formula	symmetry	system	theory	PBEsol+U+V average voltage for complete lithium deintercalation [V]
V₂LiO₅	Cm, No. 8	element: Li	PBEsol+U+V (each end's U and V by linear response)	3.98